Relaxed structures from a DFT study of an ordered monolayer of the sulfonic acid C12H26O3S (R-SO3H → RSO3* + ½ H2, R = dodecyl) on bare Pt(111)

They can include metastable forms, forms that only their symmetry keeps from distorting, and reference structures, such as a clean host or a free molecule. Many lattices were held, and may come from another functional. Learned potentials proposed many of the starting structures, and made any amorphous part.

A slab (12 C, 25 H, 3 O, 12 Pt and 1 S atoms), relaxed in rev-vdW-DF2 with the first 6 atoms held:
53
Lattice="-4.1634 2.4037 0 0 -4.8075 0 0 0 42" pbc="T T F"
Pt 0 -3.205 1
Pt -1.388 -0.801 1
Pt -2.776 1.603 1
Pt -2.776 -1.603 3.266
Pt 0 -1.603 3.266
Pt -1.388 0.801 3.266
Pt -1.693 -2.601 5.576
Pt -3.102 -0.163 5.575
Pt -0.314 -0.179 5.567
Pt -0.86 -3.679 7.916
Pt -2.235 -1.289 7.888
Pt -3.618 1.094 7.903
O -0.716 -3.8 10.114
O -3.643 1.264 10.06
O -1.897 -1.112 10.623
S -0.631 -0.384 10.649
H -3.362 -1.961 12.267
C -0.115 -0.165 12.344
H -3.332 0.311 12.422
H -0.909 0.425 12.83
C -4.027 0.906 13.04
H -0.808 -2.071 13.089
H -2.529 -3.099 14.378
C -3.458 1.11 14.445
H -2.457 -0.802 14.567
H -4.16 1.714 15.051
C -3.156 -0.196 15.174
H -4.084 -0.796 15.254
H -1.644 0.626 16.483
C -2.567 0.02 16.567
H -1.547 -1.881 16.714
H -3.268 0.628 17.171
C -2.249 -1.271 17.315
H -3.171 -1.878 17.407
H -0.738 -0.419 18.605
C -1.658 -1.028 18.702
H -0.631 -2.923 18.884
H -2.361 -0.412 19.296
C -1.335 -2.304 19.473
H -2.254 -2.912 19.578
H -3.986 0.978 20.744
C -0.744 -2.03 20.855
H -3.885 -1.52 21.082
H -1.446 -1.399 21.433
C -0.425 -3.289 21.656
H -1.347 -3.892 21.771
H -3.068 -0.003 22.907
C -4 -0.585 23.034
H -3.013 -2.507 23.331
H -0.529 -2.332 23.589
C -3.71 -1.836 23.858
H -0.471 -0.002 24.052
H -3.263 -1.583 24.833

A slab (12 C, 25 H, 3 O, 12 Pt and 1 S atoms), relaxed in rev-vdW-DF2 with the first 6 atoms held:
53
Lattice="-4.1634 2.4037 0 0 -4.8075 0 0 0 42" pbc="T T F"
Pt 0 -3.205 1
Pt -1.388 -0.801 1
Pt -2.776 1.603 1
Pt -2.776 -1.603 3.266
Pt 0 -1.603 3.266
Pt -1.388 0.801 3.266
Pt -4.153 -2.033 5.566
Pt -1.389 -2.033 5.596
Pt -2.788 0.366 5.56
Pt -2.767 -2.233 7.904
Pt -0.01 -2.221 7.916
Pt -1.378 0.174 7.886
O -2.869 -2.364 10.053
O -4.101 0.284 10.118
O -1.688 0.347 10.664
S -2.954 1.073 10.66
H -0.242 -0.471 12.241
C -3.425 1.442 12.343
H -2.234 -1.579 12.406
H -3.548 0.467 12.844
C -2.399 -2.474 13.032
H -1.43 -3.003 13.085
C -2.858 -2.073 14.435
H -3.842 -1.569 14.367
H -1.707 -0.246 14.54
H -3.027 -2.978 15.049
H -0.892 -1.652 15.231
C -1.877 -1.152 15.154
C -2.351 -0.743 16.547
H -3.339 -0.25 16.467
H -1.212 -3.717 16.668
H -2.519 -1.65 17.159
C -1.386 0.184 17.279
H -0.399 -0.312 17.369
H -2.865 1.085 18.575
C -1.878 0.591 18.667
H -0.745 -2.38 18.815
H -2.056 -0.318 19.274
C -0.925 -3.291 19.417
H -4.102 -1.38 19.518
H -2.425 -2.4 20.694
C -1.441 -2.898 20.8
H -0.305 -1.066 20.998
H -1.633 -3.813 21.391
C -0.499 -1.986 21.582
H -3.68 -0.08 21.692
H -2.009 -1.097 22.843
C -1.038 -1.613 22.963
H -4.026 -2.2 23.239
H -1.257 -2.537 23.527
C -0.089 -0.735 23.772
H -3.294 1.154 23.952
H -0.516 -0.471 24.752

A slab (12 C, 25 H, 3 O, 12 Pt and 1 S atoms), relaxed in rev-vdW-DF2 with the first 6 atoms held:
53
Lattice="-4.1634 2.4037 0 0 -4.8075 0 0 0 42" pbc="T T F"
Pt 0 -3.205 1
Pt -1.388 -0.801 1
Pt -2.776 1.603 1
Pt -2.776 -1.603 3.266
Pt 0 -1.603 3.266
Pt -1.388 0.801 3.266
Pt -0.013 -4.445 5.565
Pt -1.38 -2.045 5.562
Pt -2.775 0.36 5.593
Pt -2.777 -2.197 7.891
Pt -0.002 -2.189 7.901
Pt -1.412 0.203 7.919
O -0.102 -2.119 10.055
O -1.337 0.038 10.121
O -3.084 -2.423 10.649
S -0.186 -0.747 10.658
H -1.629 -1.601 12.248
C -0.648 -1.11 12.343
H -3.616 -0.491 12.405
H -0.77 -0.135 12.843
C -3.786 0.401 13.032
H -2.818 0.931 13.094
H -1.073 -2.917 14.353
C -0.092 -2.409 14.43
H -3.095 -1.826 14.543
H -0.27 -1.505 15.044
C -3.274 -0.922 15.156
H -2.293 -0.415 15.239
H -0.575 -4.236 16.461
C -3.754 -1.332 16.547
H -2.606 -3.16 16.673
H -3.932 -0.426 17.157
C -2.786 -2.254 17.283
H -1.803 -1.752 17.374
H -0.1 -0.755 18.578
C -3.279 -2.661 18.67
H -2.138 0.314 18.816
H -3.458 -1.753 19.277
C -2.32 1.224 19.419
H -1.336 -3.085 19.516
H -3.81 0.325 20.703
C -2.828 0.828 20.804
H -1.682 -0.998 20.988
H -3.021 1.742 21.397
C -1.876 -0.08 21.576
H -0.895 0.423 21.679
H -3.368 -0.982 22.85
C -2.398 -0.463 22.961
H -1.21 -2.274 23.203
H -2.613 0.457 23.534
C -1.435 -1.344 23.75
H -0.478 -0.825 23.925
H -1.849 -1.622 24.732

A slab (12 Pt atoms), relaxed in rev-vdW-DF2 with the first 6 atoms held:
12
Lattice="-4.1634 2.4037 0 0 -4.8075 0 0 0 42" pbc="T T F"
Pt 0 -3.205 1
Pt -1.388 -0.801 1
Pt -2.776 1.603 1
Pt -2.776 -1.603 3.266
Pt 0 -1.603 3.266
Pt -1.388 0.801 3.266
Pt -1.423 -2.423 5.544
Pt -2.811 -0.02 5.544
Pt -0.034 -0.019 5.548
Pt -0.096 -3.257 7.857
Pt -1.484 -0.853 7.853
Pt -2.871 1.548 7.858

A slab (24 C, 50 H, 6 O, 28 Pt and 2 S atoms), relaxed in rev-vdW-DF2 with the first 14 atoms held:
110
Lattice="-9.7146 -2.4037 0 0 -4.8075 0 0 0 42" pbc="T T F"
Pt -6.939 -5.609 1
Pt -4.163 -5.609 1
Pt -8.327 -3.205 1
Pt -5.551 -3.205 1
Pt -2.776 -3.205 1
Pt 0 -3.205 1
Pt -1.388 -0.801 1
Pt -8.327 -6.41 3.266
Pt -6.939 -4.006 3.266
Pt -4.163 -4.006 3.266
Pt -1.388 -4.006 3.266
Pt -5.551 -1.603 3.266
Pt -2.776 -1.603 3.266
Pt 0 -1.603 3.266
Pt -2.798 -4.427 5.545
Pt -9.685 -6.829 5.554
Pt -8.326 -4.423 5.572
Pt -5.566 -4.416 5.589
Pt -6.933 -2.011 5.594
Pt -4.165 -2.023 5.566
Pt -1.385 -2.026 5.578
Pt -6.93 -4.589 7.929
Pt -4.148 -4.6 7.874
Pt -1.386 -4.602 7.857
Pt -8.359 -2.194 7.925
Pt -5.584 -2.188 7.914
Pt -2.74 -2.2 7.896
Pt -0.028 -2.196 7.924
O -4.101 -4.766 10.05
O -7.121 -4.518 10.249
O -8.381 -2.378 10.193
O -2.844 -2.102 10.171
O -9.606 -4.527 10.281
O -5.323 -2.111 10.274
S -4.081 -1.367 10.55
S -8.362 -3.801 10.632
H -2.704 -4.199 11.957
C -3.956 -1.115 12.303
C -8.35 -3.71 12.428
H -7.112 -1.951 12.442
H -1.819 -0.845 12.428
H -4.898 -5.42 12.578
C -2.734 -5.07 12.636
H -6.227 -3.444 12.741
H -9.312 -3.235 12.682
H -8.372 -4.756 12.78
H -3.932 -2.113 12.772
C -7.167 -2.915 12.98
H -1.627 -2.798 13.753
C -2.773 -4.603 14.087
H -0.659 -4.177 14.277
H -3.734 -4.085 14.278
C -1.626 -3.663 14.445
H -6.115 -5.666 14.461
C -7.285 -2.672 14.493
H -8.253 -2.18 14.709
H -2.766 -5.473 14.772
H -5.181 -2.301 14.865
H -7.311 -3.639 15.034
C -6.153 -1.8 15.043
H -0.573 -1.353 15.623
C -1.705 -3.181 15.889
H -9.317 -5.141 16.136
H -2.68 -2.678 16.052
C -0.578 -2.235 16.292
H -5.119 -4.432 16.367
C -6.27 -6.256 16.529
H -1.708 -4.056 16.568
H -7.244 -5.762 16.714
H -4.166 -1.033 16.839
C -5.14 -5.338 17.005
H -6.281 -2.375 17.136
H -9.263 -2.357 17.53
C -0.691 -1.78 17.745
H -1.669 -1.28 17.893
H -8.308 -3.75 18.043
C -9.285 -3.248 18.187
H -4.093 -3.093 18.257
H -0.709 -2.669 18.406
C -5.245 -4.916 18.471
H -6.216 -4.411 18.64
H -3.139 -4.494 18.752
C -4.111 -3.987 18.912
H -5.258 -5.815 19.117
H -8.266 -5.794 19.462
C -9.423 -2.808 19.643
H -0.685 -4.705 19.778
H -7.327 -2.39 19.976
C -8.303 -6.69 20.113
H -3.048 -1.729 20.16
H -9.46 -3.702 20.294
C -4.214 -3.544 20.372
H -5.183 -3.031 20.531
H -2.108 -3.135 20.663
C -3.078 -2.622 20.816
H -4.239 -4.437 21.026
H -7.249 -4.436 21.403
C -8.448 -6.253 21.571
H -9.419 -5.739 21.697
H -6.342 -5.856 21.963
C -7.314 -5.34 22.032
H -1.978 -5.18 22.077
H -8.495 -2.341 22.218
C -3.19 -2.178 22.275
H -4.154 -1.655 22.421
H -1.074 -1.792 22.647
C -2.043 -1.269 22.715
H -3.23 -3.071 22.926
H -7.447 -5.016 23.076
H -2.166 -0.933 23.757

A slab (24 C, 50 H, 6 O, 28 Pt and 2 S atoms), relaxed in rev-vdW-DF2 with the first 14 atoms held:
110
Lattice="-9.7146 -2.4037 0 0 -4.8075 0 0 0 42" pbc="T T F"
Pt -6.939 -5.609 1
Pt -4.163 -5.609 1
Pt -8.327 -3.205 1
Pt -5.551 -3.205 1
Pt -2.776 -3.205 1
Pt 0 -3.205 1
Pt -1.388 -0.801 1
Pt -8.327 -6.41 3.266
Pt -6.939 -4.006 3.266
Pt -4.163 -4.006 3.266
Pt -1.388 -4.006 3.266
Pt -5.551 -1.603 3.266
Pt -2.776 -1.603 3.266
Pt 0 -1.603 3.266
Pt -5.191 -5.041 5.549
Pt -7.966 -5.024 5.564
Pt -2.409 -5.007 5.578
Pt -9.346 -2.62 5.589
Pt -6.565 -2.636 5.578
Pt -3.774 -2.59 5.566
Pt -1.016 -2.625 5.6
Pt -8.791 -6.179 7.912
Pt -5.986 -6.154 7.9
Pt -4.606 -3.761 7.868
Pt -7.361 -3.737 7.877
Pt -1.844 -3.742 7.928
Pt -3.255 -1.378 7.931
Pt -0.462 -1.35 7.932
O -7.378 -3.882 10.052
O -6.106 -6.013 10.193
O -1.941 -3.889 10.175
O -8.593 -6.031 10.256
O -3.161 -1.226 10.267
O -0.672 -1.214 10.288
S -7.353 -5.289 10.554
S -1.921 -0.499 10.636
H -6.023 -3.309 11.985
C -7.272 -5.038 12.31
C -1.956 -5.178 12.429
H -0.7 -3.433 12.442
H -5.142 -4.75 12.501
H -2.917 -4.683 12.644
H -8.225 -4.544 12.56
C -6.068 -4.172 12.672
H -7.251 -6.034 12.78
H -9.552 -2.525 12.791
H -2.002 -1.408 12.804
C -0.778 -4.386 12.996
H -4.984 -1.896 13.796
C -6.154 -3.688 14.116
H -7.118 -3.162 14.266
H -4.046 -3.276 14.369
H -9.457 -4.72 14.476
C -0.934 -4.117 14.5
C -5.013 -2.751 14.499
H -1.9 -3.607 14.68
H -6.175 -4.549 14.811
H -8.549 -6.17 14.919
C -9.519 -5.655 15.068
H -0.989 -0.266 15.056
H -3.975 -5.24 15.672
C -5.131 -2.248 15.933
H -6.105 -1.735 16.061
H -3.032 -1.819 16.226
H -8.495 -3.473 16.393
C -4.006 -1.306 16.353
C -9.667 -5.285 16.547
H -5.16 -3.113 16.624
H -0.924 -2.375 16.705
H -7.566 -4.886 16.899
C -8.538 -4.373 17.038
H -9.701 -6.204 17.164
H -2.983 -3.823 17.579
C -4.145 -5.638 17.796
H -5.121 -5.127 17.919
H -2.05 -5.219 18.123
C -3.024 -4.705 18.247
H -7.501 -2.122 18.289
C -8.668 -3.935 18.499
H -4.185 -1.709 18.469
H -9.64 -3.422 18.644
H -6.565 -3.522 18.817
C -7.537 -3.008 18.953
H -8.7 -4.827 19.153
H -1.999 -2.439 19.499
C -3.176 -4.246 19.695
H -4.149 -3.73 19.814
H -1.08 -3.842 20.045
H -6.485 -5.55 20.2
C -2.052 -3.323 20.163
H -3.226 -5.132 20.358
C -7.666 -2.549 20.406
H -8.634 -6.834 20.541
H -5.563 -2.15 20.733
C -6.532 -1.629 20.863
H -7.71 -3.434 21.069
H -0.99 -1.059 21.419
C -2.207 -2.861 21.612
H -3.176 -2.338 21.72
H -0.102 -2.473 22.023
H -5.442 -4.184 22.124
C -1.071 -1.947 22.068
C -6.67 -5.979 22.316
H -2.266 -3.745 22.274
H -7.634 -5.45 22.438
H -4.56 -5.601 22.73
C -5.527 -5.072 22.771
H -6.728 -2.058 22.973
H -1.213 -1.599 23.103
H -5.672 -4.723 23.805

A slab (24 C, 50 H, 6 O, 28 Pt and 2 S atoms), relaxed in rev-vdW-DF2 with the first 14 atoms held:
110
Lattice="-9.7146 -2.4037 0 0 -4.8075 0 0 0 42" pbc="T T F"
Pt -6.939 -5.609 1
Pt -4.163 -5.609 1
Pt -8.327 -3.205 1
Pt -5.551 -3.205 1
Pt -2.776 -3.205 1
Pt 0 -3.205 1
Pt -1.388 -0.801 1
Pt -8.327 -6.41 3.266
Pt -6.939 -4.006 3.266
Pt -4.163 -4.006 3.266
Pt -1.388 -4.006 3.266
Pt -5.551 -1.603 3.266
Pt -2.776 -1.603 3.266
Pt 0 -1.603 3.266
Pt -8.35 -4.527 5.545
Pt -5.529 -4.531 5.546
Pt -2.773 -4.528 5.612
Pt -0.023 -4.521 5.568
Pt -6.921 -2.129 5.55
Pt -4.178 -2.121 5.568
Pt -1.377 -2.123 5.561
Pt -6.953 -4.848 7.832
Pt -9.693 -4.795 7.912
Pt -4.159 -4.804 7.916
Pt -1.387 -4.82 7.934
Pt -8.305 -2.415 7.863
Pt -5.564 -2.436 7.915
Pt -2.772 -2.417 7.864
O -1.342 -5.032 10.083
O -4.337 -4.81 10.051
O -9.684 -4.717 10.06
O -5.689 -2.7 10.079
S -0.266 -1.017 10.782
S -4.838 -3.651 10.871
O -8.792 -2.651 11.096
H -6.78 -4.835 11.453
O -3.788 -2.978 11.612
H -1.875 -2.252 11.877
C -5.945 -4.417 12.044
C -1.075 -1.601 12.259
H -5.361 -5.25 12.474
H -2.218 -4.595 12.516
H -6.963 -2.604 12.588
H -0.322 -2.222 12.772
C -6.41 -3.413 13.092
C -1.642 -0.491 13.14
H -0.824 -4.727 13.616
H -8.126 -4.615 13.627
H -5.53 -2.965 13.589
H -3.365 -1.661 13.685
C -7.312 -4.066 14.137
C -2.568 -1.095 14.202
H -3.732 -4.107 14.52
H -8.449 -2.269 14.504
H -6.744 -4.826 14.707
H -2.014 -1.839 14.808
C -3.201 -4.866 15.128
C -7.913 -3.039 15.094
H -4.967 -6.031 15.57
H -9.668 -4.197 15.593
H -7.098 -2.502 15.619
H -2.411 -4.316 15.676
C -4.171 -5.496 16.127
C -8.863 -3.648 16.12
H -0.287 -4.242 16.453
H -5.344 -3.717 16.507
H -8.325 -4.408 16.719
H -3.644 -1.469 16.711
C -4.811 -4.495 17.087
C -9.485 -2.613 17.054
H -6.575 -5.671 17.514
H -1.553 -1.343 17.513
H -8.681 -6.888 17.599
H -4.017 -3.962 17.646
C -5.778 -5.145 18.076
C -0.747 -0.814 18.059
H -1.882 -3.812 18.414
H -6.951 -3.371 18.482
H -5.248 -5.933 18.647
H -0.227 -1.591 18.652
C -1.364 -4.593 19.004
C -6.414 -4.155 19.05
H -8.169 -5.343 19.477
H -3.146 -0.921 19.463
H -0.555 -4.069 19.551
H -5.616 -3.627 19.609
C -2.334 -5.209 20.009
C -7.373 -4.815 20.039
H -3.468 -3.406 20.403
H -8.579 -3.066 20.462
H -6.835 -5.602 20.604
H -1.811 -1.189 20.585
C -2.943 -4.196 20.977
C -8.013 -3.835 21.022
H -4.716 -5.34 21.432
H -2.132 -3.677 21.525
H -0.014 -2.659 21.482
H -7.218 -3.289 21.566
C -3.906 -4.826 21.982
C -8.939 -4.514 22.031
H -5.039 -3.012 22.414
H -3.374 -5.614 22.546
H -0.45 -0.362 22.484
H -8.37 -5.283 22.587
C -4.505 -3.811 22.955
C -9.581 -3.537 23.015
H -5.218 -4.284 23.649
H -3.717 -3.33 23.558
H -8.815 -3.017 23.613
H -0.546 -1.646 23.714

A slab (12 C, 25 H, 3 O, 16 Pt and 1 S atoms), relaxed in rev-vdW-DF2 with the first 8 atoms held:
57
Lattice="-5.5512 0 0 0 -4.8075 0 0 0 42" pbc="T T F"
Pt -2.776 -3.205 1
Pt 0 -3.205 1
Pt -4.163 -0.801 1
Pt -1.388 -0.801 1
Pt -4.163 -4.006 3.266
Pt -1.388 -4.006 3.266
Pt -2.776 -1.603 3.266
Pt 0 -1.603 3.266
Pt -4.147 -2.451 5.535
Pt -2.763 -0.025 5.548
Pt -0.003 -0.039 5.531
Pt -1.391 -2.417 5.58
Pt -5.519 -3.279 7.818
Pt -4.165 -0.883 7.808
Pt -2.771 -3.293 7.886
Pt -1.364 -0.885 7.9
O -2.644 -3.343 10.009
O -1.354 -0.689 10.045
H -4.014 -1.071 10.668
S -2.128 -4.487 10.859
C -3.612 -0.456 11.496
H -4.309 -4.423 11.665
O -1.33 -4 11.96
H -5.274 -2.299 12.541
H -2.712 -2.113 12.572
C -3.382 -1.26 12.772
C -4.729 -1.74 13.323
H -2.873 -0.623 13.517
H -5.359 -0.86 13.555
H -0.971 -3.557 14.324
H -3.99 -3.512 14.333
C -4.595 -2.615 14.57
C -0.404 -3.045 15.123
H -4.028 -2.069 15.351
H -0.993 -2.143 15.382
H -2.214 -0.138 16.014
H -5.252 -0.039 16.102
C -0.319 -3.959 16.345
C -1.693 -4.416 16.838
H -2.316 -3.528 17.063
H -5.337 -3.438 17.165
H -3.517 -1.526 17.691
H -1.005 -1.396 17.848
C -1.641 -0.517 18.066
C -3.023 -0.986 18.523
H -3.661 -0.104 18.726
H -1.14 -4.79 18.898
H -4.865 -2.893 19.359
H -2.36 -2.77 19.56
C -2.996 -1.886 19.759
C -4.388 -2.348 20.195
H -5.024 -1.462 20.377
H -2.508 -1.347 20.596
H -3.753 -4.133 21.279
C -4.369 -3.232 21.44
H -5.382 -3.563 21.718
H -3.945 -2.691 22.303

A slab (12 C, 25 H, 3 O, 16 Pt and 1 S atoms), relaxed in rev-vdW-DF2 with the first 8 atoms held:
57
Lattice="2.7756 4.8075 0 -2.7756 4.8075 0 0 0 42" pbc="T T F"
Pt 0 1.603 1
Pt -1.388 4.006 1
Pt 1.388 4.006 1
Pt 0 6.41 1
Pt 0 3.205 3.266
Pt -1.388 5.609 3.266
Pt 1.388 5.609 3.266
Pt 0 8.012 3.266
Pt -1.324 2.363 5.548
Pt -2.706 4.758 5.539
Pt -1.321 7.17 5.532
Pt 0.057 4.774 5.593
Pt 0.195 1.466 7.822
Pt 1.587 3.875 7.836
Pt -1.177 3.866 7.911
Pt 0.194 6.266 7.899
O -0.006 6.576 10.01
O -1.251 3.756 10.076
H 0.06 1.447 10.791
S 0.831 7.49 10.882
C -0.683 1.628 11.592
H 1.572 5.484 11.793
O 0.027 8.059 11.937
H 0.48 3.148 12.606
H -1.123 5.695 12.671
C -0.047 2.211 12.852
C -1.839 6.01 13.453
H -0.839 2.455 13.581
H -2.386 5.094 13.743
H 0.633 5.242 14.365
H -0.547 7.484 14.365
C -1.066 6.551 14.654
C -0.048 5.542 15.187
H 1.004 2.019 15.462
H -0.573 4.614 15.492
H 1.322 6.98 16.048
H 2.455 4.718 16.084
C 0.781 6.064 16.361
C 1.78 5.041 16.901
H 1.234 4.13 17.217
H 0.103 6.381 17.176
H 0.398 1.656 17.751
H -1.297 4.177 17.821
C -0.164 0.756 18.073
C -1.962 4.531 18.633
H 1.935 5.907 18.879
H 0.248 8.446 18.97
H 0.518 3.658 19.515
H -0.543 5.944 19.459
C -1.111 5.052 19.792
C -0.136 4.006 20.336
H -1.771 5.4 20.61
H -0.707 3.118 20.665
H 1.306 5.404 21.189
C 0.718 4.522 21.493
H 1.426 3.756 21.848
H 0.09 4.823 22.348

A slab (12 C, 25 H, 3 O, 16 Pt and 1 S atoms), relaxed in rev-vdW-DF2 with the first 8 atoms held:
57
Lattice="2.7756 4.8075 0 -2.7756 4.8075 0 0 0 42" pbc="T T F"
Pt 0 1.603 1
Pt -1.388 4.006 1
Pt 1.388 4.006 1
Pt 0 6.41 1
Pt 0 3.205 3.266
Pt -1.388 5.609 3.266
Pt 1.388 5.609 3.266
Pt 0 8.012 3.266
Pt 0.003 0.475 5.579
Pt -1.405 2.856 5.561
Pt 1.413 2.866 5.564
Pt -0.011 5.252 5.592
Pt 0.009 2.727 7.873
Pt -1.357 5.144 7.941
Pt 1.381 5.144 7.929
Pt 0.01 7.559 7.913
O 0.075 7.643 10.1
O -1.539 5.038 10.216
O 1.549 4.924 10.467
S 0.059 9.041 10.649
H -0.739 2.74 11.901
C 0.293 8.734 12.391
H -0.478 7.984 12.628
C -1.076 3.415 12.709
H -0.371 4.266 12.721
H -2.729 4.863 12.915
H 0.905 1.825 13.717
H 1.112 6.541 13.922
C -1.068 2.661 14.041
C 0.333 2.303 14.536
H 0.884 3.233 14.784
H -1.586 3.253 14.821
H -0.476 5.361 15.443
H -0.227 0.446 15.491
C 0.32 1.375 15.751
C -1.063 5.82 16.264
H -0.519 6.745 16.54
H -0.263 1.845 16.567
H -1.632 3.943 17.18
H 0.895 4.054 17.174
C -1.091 4.87 17.461
C 0.296 4.504 17.99
H -1.687 5.325 18.276
H 0.833 5.429 18.281
H -0.281 2.62 18.885
H -0.532 7.537 18.911
C 0.255 3.545 19.18
C 1.636 3.178 19.721
H -0.349 3.994 19.992
H 2.17 4.102 20.02
H -1.714 6.101 20.611
H 0.828 6.216 20.665
C -1.185 7.026 20.911
C 0.202 6.676 21.449
H 0.98 2.667 21.717
H 0.729 7.579 21.801
H 0.148 5.97 22.292
